Simulation summary

r²SCAN+rVV10 gives In(101) on LiCl(001) (rock salt structure) an equilibrium interfacial distance d0 of 3.52 Å.
r²SCAN+rVV10 gives Sn(100) on BiOCl(001) (matlockite structure) an equilibrium interfacial distance d0 of 3.29 Å.
r²SCAN+rVV10 gives B-terminated ReB2(0001) with a Sb(0001) overlayer an equilibrium interfacial distance d0 of 2.88 Å.
r²SCAN+rVV10 gives MgAl2O4(001) with a Pb(111) overlayer an equilibrium interfacial distance d0 of 3.10 Å.
r²SCAN+rVV10 gives Sr-terminated SrVO3(001) with an Au(111) overlayer an equilibrium interfacial distance d0 of 3.03 Å.
r²SCAN+rVV10 predicts that Na2O(111) with a Mo(110) overlayer has an equilibrium interfacial distance d0 of 3.01 Å.
r²SCAN+rVV10 gives the 2D heterostructure MoO3/GaSe (remark: unreliable, as it has next to no gap) an interlayer distance d of 2.933 Å and an interfacial dipole of 0.781 eV.
r²SCAN+rVV10 predicts that the 1L-PbI2/Bi(01-12) interface has a monolayer–substrate separation of 3.594 Å.
r²SCAN+rVV10 gives MgO(001) with a Tl(0001) overlayer an equilibrium interfacial distance d0 of 3.08 Å.
r²SCAN+rVV10 predicts that quartz-type SiO2(0001) with a Pt(001) overlayer has an equilibrium interfacial distance d0 of 2.99 Å.
r²SCAN+rVV10 predicts that KBr(001) with a Ga(010) overlayer has an equilibrium interfacial distance d0 of 3.34 Å.
r²SCAN+rVV10 predicts that β-gallia-type Al2O3(100) with an Al(001) overlayer has an equilibrium interfacial distance d0 of 3.31 Å.